Simulation summary

## Mo(321) with adsorbed CH3C(C)O
optB88-vdW//rev-vdW-DF2 results
remark: the same calculation in rev-vdW-DF2 missed its lab check
formation energy w.r.t. CH4(g) + H2O(g) + H2(g): 1.08 eV

## O at an interstitial site in amorphous Ga-Zn oxide (Ga:Zn = 2:1 at. ratio), site with a peroxide configuration at q = 0, one O bonded to two Ga (2.04, 2.21 Å), the other to Zn (1.94 Å) and Ga (2.03 Å), EF at the CBM, referenced to ½O2
DD-PBE0 results
remark: a learned potential made the glass; not checked against measurements, and a related check on crystals missed; a single hole may be bound too weakly; one site in one model
energy of formation for charge state -1: -0.80 eV

## tailed-C7 adsorbed on Ru(10-15), tailed-C7: a ring of six bare carbon atoms with a seventh on it
optB88-vdW//rev-vdW-DF2 results
remark: the same calculation in rev-vdW-DF2 missed its lab check
formation energy referenced to gas-phase CH4 and H2: 10.68 eV

## F at an interstitial site in amorphous Ga-Zn oxide (Ga:Zn = 1:1 at. ratio), site of a threefold-coordinated fluoride anion at charge -1, F–Zn distances of 1.95, 1.97 and 2.43 Å, Fermi energy at the conduction band edge, with respect to ½F2
r2SCAN results
remark: a learned potential made the glass; not checked against measurements; one site in one model
energy of formation for charge state -1: -3.55 eV

## interstitial O2 molecule in 1:3:2 amorphous In-Ga-Zn oxide (ratio In:Ga:Zn), site: beside a void, form at q = 0: triplet O2, metal bonds: none on either O, EC − EF = 0 eV, reference: O2(g)
r2SCAN results
remark: a learned potential made the glass; not checked against measurements, and a related check on crystals missed; without dispersion; one site in one model
energy of formation for charge state 0: 0.65 eV
energy of formation for charge state -1: 0.30 eV
energy of formation for charge state -2: 0.20 eV

## O at an interstitial site in amorphous Ga-Zn oxide (Ga:Zn = 5:1 at. ratio), at a site where it rests at charge 0 as a peroxide ion, with O bonded to Ga at 1.87 Å, and O bonded to Ga at 1.87 Å, Ga at 2.11 Å, Fermi level at the conduction band minimum, against ½O2
r2SCAN results
remark: a learned potential made the glass; not checked against measurements, and a related check on crystals missed; one site in one model
energy of formation for charge state 0: 1.24 eV

## O interstitial in amorphous InGaZnO4 (cooling rate 3 K/ps), at a site where it rests at charge 0 as a peroxide ion, with O bonded to Ga at 1.89 Å, In at 2.19 Å, and O bonded to Zn at 1.96 Å, In at 2.25 Å, Ga at 2.33 Å, Fermi level at the conduction band minimum, against ½O2
DD-PBE0 results
remark: a learned potential made the glass; not checked against measurements, and a related check on crystals missed; a single hole may be bound too weakly; one site in one model
energy of formation for charge state -1: -0.20 eV

## SiOCH(CH2N(CH3)2)(CH3) surface species on nickel (111)
r2SCAN+rVV10//rev-vdW-DF2 results
remark: the same calculation in rev-vdW-DF2 missed its lab check
E_f vs. CH4(g), NH3(g), H2O(g), SiH4(g) and H2(g): 2.27 eV

## Mo(CO)4 surface species on a Mo5Si3(110) slab with silicon termination
r2SCAN+rVV10//rev-vdW-DF2 results
remark: the same calculation in rev-vdW-DF2 missed its lab check
formation energy taking Mo(s), CH4(g), H2O(g) and H2(g) as the reference states: 6.60 eV

## AlFI3 adsorbed on the Al/Ir termination of IrAl(110)
RPBE//rev-vdW-DF2 results
remark: the same calculation in rev-vdW-DF2 missed its lab check; a bond is so stretched that an adsorbate may be little more than its pieces; some starts fell apart, so it may be short-lived
formation energy taking Al(s), HF(g), HI(g) and H2(g) as the reference states: -5.71 eV

## CH3CH(CH2)CH3 surface species on an Al3Ti(110) slab with aluminum termination
rev-vdW-DF2 results
remark: this method missed its lab check
formation energy referenced to gas-phase CH4 and H2: 2.27 eV

## CHC(C)CHCHC surface species on a NiSi2(111) slab with silicon termination
rev-vdW-DF2 results
remark: this method missed its lab check; the surface itself rearranges
formation energy referenced to gas-phase CH4 and H2: 8.89 eV

## SiN(C(CH3)(NCH3))(CH3) surface species on iridium (111)
RPBE//rev-vdW-DF2 results
remark: the same calculation in rev-vdW-DF2 missed its lab check
formation energy w.r.t. CH4(g) + NH3(g) + SiH4(g) + H2(g): 3.75 eV

## CH2C(CH2)OH adsorbed on Cu(111)
rev-vdW-DF2 results
remark: this method missed its lab check
formation energy w.r.t. CH4(g) + H2O(g) + H2(g): 3.36 eV

## WF adsorbed on W(110)
optB88-vdW//rev-vdW-DF2 results
remark: the same calculation in rev-vdW-DF2 missed its lab check
ΔEf (vs. W(s), HF(g), H2(g)): -0.66 eV

## CHCHCHCCH adsorbed on θ-CuAl2(001) with Al termination
rev-vdW-DF2 results
remark: this method missed its lab check
formation energy referenced to gas-phase CH4 and H2: 5.42 eV

## CH2CHCH2 adsorbed on Co/Si-terminated CoSi(100)
r2SCAN+rVV10//rev-vdW-DF2 results
remark: the same calculation in rev-vdW-DF2 missed its lab check; the slab's lower magnetic state isn't used
formation energy referenced to gas-phase CH4 and H2: 2.02 eV

## F interstitial in amorphous In-Ga-Zn-O (In:Ga:Zn = 1:1:4), at a site where it rests at charge -1 as a fluoride ion, with F bonded to Zn at 2.24 Å, In at 2.28 Å, In at 2.32 Å, In at 2.59 Å, Fermi level at the conduction band minimum, against ½F2
HSE06 results
remark: a learned potential made the glass; not checked against measurements; one site in one model
energy of formation for charge state -1: -3.00 eV

## O at an interstitial site in amorphous In-Zn oxide (In:Zn = 1:5 at. ratio), at a site where it rests at charge 0 as a peroxide ion, with O bonded to In at 2.16 Å, In at 2.21 Å, and O bonded to Zn at 1.97 Å, Zn at 2.00 Å, Fermi level at the conduction band minimum, against ½O2
r2SCAN results
remark: a learned potential made the glass; not checked against measurements, and a related check on crystals missed; one site in one model
energy of formation for charge state 0: 0.54 eV
energy of formation for charge state -2: -0.70 eV

## interstitial F in amorphous In-Ga-Zn oxide (In:Ga:Zn = 1:3:6), mean over sites, Fermi level at the conduction band minimum, against ½F2
r2SCAN results
remark: a learned potential made the glass; not checked against measurements
energy of formation for charge state -1: -3.43 eV

## adsorbed CH3N(CH2)CHCN(CH2)CH3 on the Ni-terminated (100) surface of δ-Ni2Si (axis convention b < a < c)
optB88-vdW//rev-vdW-DF2 results
remark: the same calculation in rev-vdW-DF2 missed its lab check
formation energy w.r.t. CH4(g) + NH3(g) + H2(g): 6.29 eV

## PH on Mo/N-terminated β-Mo2N(001)
RPBE//rev-vdW-DF2 results
remark: the same calculation in rev-vdW-DF2 missed its lab check; the program warned about an electronic state
formation energy referenced to gas-phase PH3 and H2: -1.85 eV

## adsorbed AlCp(CH3CH(CH2)CH3)2 on the Al–Rh-terminated (110) surface of RhAl
RPBE//rev-vdW-DF2 results
remark: the same calculation in rev-vdW-DF2 missed its lab check; some starts fell apart, so it may be short-lived
formation energy relative to gas-phase Al(CH3CH(CH2)CH3)2Cp: -0.08 eV
ΔEf (vs. Al(s), CH4(g), H2(g)): 12.77 eV

## Al(CH3CH(CH2)CH3)3Cl surface species on the (Al,Ni)-terminated NiAl(110) facet
rev-vdW-DF2 results
remark: this method missed its lab check
formation energy taking Al(s), CH4(g), HCl(g) and H2(g) as the reference states: 5.57 eV

## SiCl surface species on NiSi(010) with Ni and Si in the outermost layer (axis lengths b < a < c)
rev-vdW-DF2 results
remark: this method missed its lab check
formation energy w.r.t. SiH4(g) + HCl(g) + H2(g): -1.85 eV

## interstitial O2 molecule in a-InGaO with In:Ga = 2:1, site: beside a void, form at q = 0: triplet O2, metal bonds: none on either O, EC − EF = 0 eV, reference: O2(g)
HSE06 (relaxed in HSE06) results
remark: a learned potential made the glass; not checked against measurements, and a related check on crystals missed; without dispersion; one site in one model
energy of formation for charge state 0: 1.24 eV

## oxygen vacancy near the interface between nitrided SiO2 and the polar faces of 4H-SiC, 3.9 Å into the amorphous SiO2 from interface 1, the Si face, (0001), of 4H-SiC against nitrided SiO2, at a site bonded to 2 Si, Fermi level at the VBM of 4H-SiC, against O2 molecules
r2SCAN results
remark: one site in one model; not checked against measurements
formation energy for a defect charge of +1: 6.66 eV
formation energy for a defect charge of 0: 6.25 eV
formation energy for a defect charge of -1: 9.22 eV

## adsorbed Rh(cyclo-CH2CHCHCHCHCH) on the (211) facet of rhodium
rev-vdW-DF2 results
remark: this method missed its lab check
ΔEf (vs. Rh(s), CH4(g), H2(g)): 4.18 eV

## Ru(PF3)2/RuSi(110) (CsCl-type, Ru/Si-terminated)
rev-vdW-DF2 results
remark: this method missed its lab check
formation energy taking Ru(s), HF(g), PH3(g) and H2(g) as the reference states: -4.48 eV

## COH/γ-TiAl(110) (Al-terminated)
RPBE//rev-vdW-DF2 results
remark: the same calculation in rev-vdW-DF2 missed its lab check
formation energy w.r.t. CH4(g) + H2O(g) + H2(g): 2.20 eV

## Co(EtCp) adsorbed on Al/Co-terminated CoAl(110)
optB88-vdW//rev-vdW-DF2 results
remark: the same calculation in rev-vdW-DF2 missed its lab check
ΔEf (vs. Co(s), CH4(g), H2(g)): 5.79 eV

## O interstitial in amorphous In-Ga-Zn-O (In:Ga:Zn = 5:1:6), at a site where it rests at charge 0 as a peroxide ion, with O bonded to Zn at 2.15 Å, In at 2.26 Å, Zn at 2.45 Å, and O bonded to Zn at 2.01 Å, In at 2.23 Å, Ga at 2.32 Å, Fermi level at the conduction band minimum, against ½O2
HISS results
remark: a learned potential made the glass; not checked against measurements, and a related check on crystals missed; a single hole may be bound too weakly; one site in one model; includes a lasting rearrangement of the glass
energy of formation for charge state -1: 0.80 eV